DFT results

In experiments on ZrO2 (amorphous), the mean surface energy is 0.7 J/m² (surface enthalpy, derived from experimental data).
Task: estimate the revPBE result for an anatase-type zirconia(110) slab (slab thickness = 5.7 Å) (remark: doubtful: it includes the strain energy of another functional's geometry).
Answer: specific surface energy 1.29 J/m²